Computed values

According to DFT (PBE), GaAlAsSb in #160 (remark: without LO-TO splitting) has a highest zone-center phonon of 310 cm⁻¹.